{"formula": "gas-phase protolysis Rh(C2H4)2Cp + HCl → Rh(C2H4)2Cl + CpH", "xc": "ωB97M-V//ωB97X-D3(BJ)", "Eckart tunneling factor at the highest transition state (100 °C)": 1.1, "Eckart tunneling factor at the highest transition state (200 °C)": 1.1, "Eckart tunneling factor at the highest transition state (300 °C)": 1.1, "Eckart tunneling factor at the highest transition state (400 °C)": 1}
{"formula": "the gas-phase reaction SiCl3(CH2CH2CH3) + Si(OH)(OSiH3)3 → Si(OSiH3)3(OSiCl2(CH2CH2CH3)) + HCl", "case": "second reactant: a molecular model of a lone silanol; surface modeled: silica", "xc": "ωB97M-V//ωB97X-D3(BJ)", "Eckart tunneling factor at the highest transition state (100 °C)": 1, "Eckart tunneling factor at the highest transition state (200 °C)": 1, "Eckart tunneling factor at the highest transition state (300 °C)": 1, "Eckart tunneling factor at the highest transition state (400 °C)": 1}
{"formula": "the gas-phase ligand exchange NbCl5 + SiH2Cl2 → NbHCl4 + SiHCl3", "xc": "ωB97M-V//ωB97X-D3(BJ)", "Eckart tunneling factor at the highest transition state (100 °C)": 1, "Eckart tunneling factor at the highest transition state (200 °C)": 1, "Eckart tunneling factor at the highest transition state (300 °C)": 1, "Eckart tunneling factor at the highest transition state (400 °C)": 1}
{"formula": "gas-phase reaction between MoO2F2 and BCl3 yielding the addition product MoO(BCl2O)ClF2", "xc": "ωB97M-V//ωB97X-D3(BJ)", "Eckart tunneling factor at the highest transition state (100 °C)": 1, "Eckart tunneling factor at the highest transition state (200 °C)": 1, "Eckart tunneling factor at the highest transition state (300 °C)": 1, "Eckart tunneling factor at the highest transition state (400 °C)": 1}
{"formula": "the gas-phase reaction CH3C(O)OH + cyclo[NHSiH2NHSiH2] → CH3C(O)OSiH2NHSiH2NH2", "case": "second reactant: a molecular model of a silazane ring of two Si; surface modeled: silicon nitride", "xc": "ωB97M-V//ωB97X-D3(BJ)", "Eckart tunneling factor at the highest transition state (100 °C)": 1, "Eckart tunneling factor at the highest transition state (200 °C)": 1, "Eckart tunneling factor at the highest transition state (300 °C)": 1, "Eckart tunneling factor at the highest transition state (400 °C)": 1}
{"formula": "gas-phase ligand exchange between Si(OCH3)4 and SiH2Cl2 to form SiCl(OCH3)3 and SiH2ClOCH3", "xc": "ωB97M-V//ωB97X-D3(BJ)", "Eckart tunneling factor at the highest transition state (100 °C)": 1, "Eckart tunneling factor at the highest transition state (200 °C)": 1, "Eckart tunneling factor at the highest transition state (300 °C)": 1, "Eckart tunneling factor at the highest transition state (400 °C)": 1}
{"formula": "the gas-phase oxidative addition RhCl(PF3)2 + N2H4 → Rh(NH2)2Cl(PF3)2", "xc": "ωB97M-V//ωB97X-D3(BJ)", "remark": "spin-contaminated", "Eckart tunneling factor at the highest transition state (100 °C, singlet path)": 1.4, "Eckart tunneling factor at the highest transition state (200 °C, singlet path)": 1.2, "Eckart tunneling factor at the highest transition state (300 °C, singlet path)": 1.1, "Eckart tunneling factor at the highest transition state (400 °C, singlet path)": 1.1}
{"formula": "the gas-phase abstraction Pt(CH3)2(cod) + H → Pt(CH2)(CH3)(cod) + H2", "case": "cod: 1,5-cyclooctadiene", "xc": "ωB97M-V//ωB97X-D3(BJ)", "Eckart tunneling factor at the highest transition state (100 °C)": 3.9, "Eckart tunneling factor at the highest transition state (200 °C)": 2.3, "Eckart tunneling factor at the highest transition state (300 °C)": 1.8, "Eckart tunneling factor at the highest transition state (400 °C)": 1.5}
{"formula": "the gas-phase ligand exchange MoO2I2 + Al(CH3)3 → MoO2(CH3)I + Al(CH3)2I", "xc": "ωB97M-V//ωB97X-D3(BJ)", "Eckart tunneling factor at the highest transition state (100 °C)": 1, "Eckart tunneling factor at the highest transition state (200 °C)": 1, "Eckart tunneling factor at the highest transition state (300 °C)": 1, "Eckart tunneling factor at the highest transition state (400 °C)": 1}
{"formula": "gas-phase reaction HCl + Si(OCH3)(OSiH3)3 → CH3OH + SiCl(OSiH3)3", "case": "second reactant: a molecular model of a methoxy group; surface modeled: silica", "xc": "ωB97M-V//ωB97X-D3(BJ)", "Eckart tunneling factor at the highest transition state (100 °C)": 1, "Eckart tunneling factor at the highest transition state (200 °C)": 1, "Eckart tunneling factor at the highest transition state (300 °C)": 1, "Eckart tunneling factor at the highest transition state (400 °C)": 1}
{"formula": "gas-phase reaction Hf(CH3)2Cp2 + Si(OH)(NH2)3 → Hf(OSi(NH2)3)(CH3)2Cp + CpH", "case": "second reactant: a molecular model of a silanol on nitride; surface modeled: silicon nitride", "xc": "ωB97M-V//ωB97X-D3(BJ)", "Eckart tunneling factor at the highest transition state (100 °C)": 3.5, "Eckart tunneling factor at the highest transition state (200 °C)": 2.1, "Eckart tunneling factor at the highest transition state (300 °C)": 1.6, "Eckart tunneling factor at the highest transition state (400 °C)": 1.4}
{"formula": "gas-phase reaction Ru(cyclo[CHCHCHCHN])(EtCp) + Si(NH2)4 → Ru(NHSi(NH2)3)(EtCp) + cyclo[CHCHCHCHNH]", "case": "second reactant: a molecular model of an amino group; surface modeled: silicon nitride", "xc": "ωB97M-V//ωB97X-D3(BJ)", "remark": "another of the model's groups binds in the highest saddle, which may lie too low", "Eckart tunneling factor at the highest transition state (100 °C)": 1, "Eckart tunneling factor at the highest transition state (200 °C)": 1, "Eckart tunneling factor at the highest transition state (300 °C)": 1, "Eckart tunneling factor at the highest transition state (400 °C)": 1}
{"formula": "gas-phase ligand exchange Rh(CH2CHCHCH2)Cp + Al(CH3)3 → Rh(CH2CHCHCH2)(CH3) + Al(CH3)2Cp", "xc": "ωB97M-V//ωB97X-D3(BJ)", "Eckart tunneling factor at the highest transition state (100 °C)": 1, "Eckart tunneling factor at the highest transition state (200 °C)": 1, "Eckart tunneling factor at the highest transition state (300 °C)": 1, "Eckart tunneling factor at the highest transition state (400 °C)": 1}
{"formula": "gas-phase conversion of SiCl(CH3)3 to CH3SiCl(CH3)SiH3 via silylation by SiH4 with release of CH4", "xc": "ωB97M-V//ωB97X-D3(BJ)", "Eckart tunneling factor at the highest transition state (100 °C)": 4.6, "Eckart tunneling factor at the highest transition state (200 °C)": 2.3, "Eckart tunneling factor at the highest transition state (300 °C)": 1.7, "Eckart tunneling factor at the highest transition state (400 °C)": 1.5}
{"formula": "the gas-phase reaction Si(CH3)3(NHSi(CH3)3) + cyclo[CH2SiH2CH2SiH2] → Si(CH3)3(CH2SiH2CH2SiH2NHSi(CH3)3)", "case": "second reactant: a molecular model of a carbosilane ring of two Si; surface modeled: a low-k organosilicate", "xc": "ωB97M-V//ωB97X-D3(BJ)", "Eckart tunneling factor at the highest transition state (100 °C)": 1, "Eckart tunneling factor at the highest transition state (200 °C)": 1, "Eckart tunneling factor at the highest transition state (300 °C)": 1, "Eckart tunneling factor at the highest transition state (400 °C)": 1}
{"formula": "gas-phase reaction CH3CH2OH + Si(O)(OSiH3)3 → CH2CH2OH + Si(OH)(OSiH3)3", "case": "second reactant: a molecular model of a non-bridging oxygen, which is an Si-O radical; surface modeled: silica", "xc": "ωB97M-V//ωB97X-D3(BJ)", "Eckart tunneling factor at the highest transition state (100 °C)": 1, "Eckart tunneling factor at the highest transition state (200 °C)": 1, "Eckart tunneling factor at the highest transition state (300 °C)": 1, "Eckart tunneling factor at the highest transition state (400 °C)": 1}
{"formula": "the gas-phase oxidative addition Ir(acac)(CO)2 + CH4 → IrH(acac)(CH3)(CO)2", "case": "acac: acetylacetonate", "xc": "ωB97M-V//ωB97X-D3(BJ)", "Eckart tunneling factor at the highest transition state (100 °C)": 1.9, "Eckart tunneling factor at the highest transition state (200 °C)": 1.5, "Eckart tunneling factor at the highest transition state (300 °C)": 1.3, "Eckart tunneling factor at the highest transition state (400 °C)": 1.2}
{"formula": "the gas-phase reaction Si(CH3)2(N(CH3)2)2 + Si(OH)(NH2)3 → Si(CH3)2(N(CH3)2)(OSi(NH2)3) + HN(CH3)2", "case": "second reactant: a molecular model of a silanol on nitride; surface modeled: silicon nitride", "xc": "ωB97M-V//ωB97X-D3(BJ)", "Eckart tunneling factor at the highest transition state (100 °C)": 1, "Eckart tunneling factor at the highest transition state (200 °C)": 1, "Eckart tunneling factor at the highest transition state (300 °C)": 1, "Eckart tunneling factor at the highest transition state (400 °C)": 1}
{"formula": "the gas-phase addition MoO2I2 + SiH4 → MoO(SiH3)(OH)I2", "xc": "ωB97M-V//ωB97X-D3(BJ)", "Eckart tunneling factor at the highest transition state (100 °C)": 5.9, "Eckart tunneling factor at the highest transition state (200 °C)": 2.6, "Eckart tunneling factor at the highest transition state (300 °C)": 1.9, "Eckart tunneling factor at the highest transition state (400 °C)": 1.5}
{"formula": "Zn(C2H4)(C2H5) + H2 abstraction channel of the gas-phase H + Zn(C2H5)2 reaction", "xc": "ωB97M-V//ωB97X-D3(BJ)", "Eckart tunneling factor at the highest transition state (100 °C)": 2.5, "Eckart tunneling factor at the highest transition state (200 °C)": 1.8, "Eckart tunneling factor at the highest transition state (300 °C)": 1.5, "Eckart tunneling factor at the highest transition state (400 °C)": 1.3}
{"formula": "gas-phase conversion of SiCl4 to SiHCl2SiCl3 via silylation by SiH2Cl2 with release of HCl", "xc": "ωB97M-V//ωB97X-D3(BJ)", "Eckart tunneling factor at the highest transition state (100 °C)": 2.3, "Eckart tunneling factor at the highest transition state (200 °C)": 1.6, "Eckart tunneling factor at the highest transition state (300 °C)": 1.4, "Eckart tunneling factor at the highest transition state (400 °C)": 1.3}
{"formula": "gas-phase oxidative addition NbCp(CO)3 + NH3 → NbH(NH2)Cp(CO)3", "xc": "ωB97M-V//ωB97X-D3(BJ)", "Eckart tunneling factor at the highest transition state (100 °C)": 2.9, "Eckart tunneling factor at the highest transition state (200 °C)": 1.9, "Eckart tunneling factor at the highest transition state (300 °C)": 1.5, "Eckart tunneling factor at the highest transition state (400 °C)": 1.4}
{"formula": "gas-phase oxidative addition Rh(C2H4)Cp + H2O → RhH(C2H4)Cp(OH)", "xc": "ωB97M-V//ωB97X-D3(BJ)", "Eckart tunneling factor at the highest transition state (100 °C)": 2.2, "Eckart tunneling factor at the highest transition state (200 °C)": 1.6, "Eckart tunneling factor at the highest transition state (300 °C)": 1.4, "Eckart tunneling factor at the highest transition state (400 °C)": 1.3}
{"formula": "the gas-phase reaction Si(OCH3)3(CH2CH2CH3) + Si(CH3)(OSiH3)3 → Si(CH3)(OCH3)2(CH2CH2CH3) + Si(OCH3)(OSiH3)3", "case": "second reactant: a molecular model of a methyl; surface modeled: a low-k organosilicate", "xc": "ωB97M-V//ωB97X-D3(BJ)", "Eckart tunneling factor at the highest transition state (100 °C)": 1, "Eckart tunneling factor at the highest transition state (200 °C)": 1, "Eckart tunneling factor at the highest transition state (300 °C)": 1, "Eckart tunneling factor at the highest transition state (400 °C)": 1}